1. aluminum nitride in P63mc, #186, lattice Al atom given an initial recoil energy, wurtzite structure, bonded to 4 N, 192-atom cell at 0 K, kicked along [-0.73 1 -0.27 -0.28], 43° from pointing at a bonded neighbour, on a line that passes 1.0 Å from the N atom 3.5 Å ahead, one trajectory after a recoil of 88.7 eV: r²SCAN molecular dynamics time of maximum E_pot 63.9 fs, PKA displacement at the potential energy maximum 4.07 Å, minimum Al–Al distance reached in the cell 1.53 Å, minimum Al–N distance reached in the cell 1.12 Å, minimum N–N distance reached in the cell 1.35 Å
2. tungsten diselenide, lattice W atom given an initial recoil energy, 2H polytype, bonded to 6 Se, 150-atom cell at 0 K, at r2SCAN+rVV10's lattice, kicked along [1 -0.71 -0.29 -0.73], 24° from pointing at a bonded neighbour, on a line that passes 1.0 Å from the Se atom 2.3 Å ahead, one trajectory after a recoil of 27.1 eV: r²SCAN molecular dynamics time of maximum E_pot 171.0 fs, PKA displacement at the potential energy maximum 3.79 Å, minimum Se–Se distance reached in the cell 2.00 Å, minimum Se–W distance reached in the cell 1.86 Å, minimum W–W distance reached in the cell 2.30 Å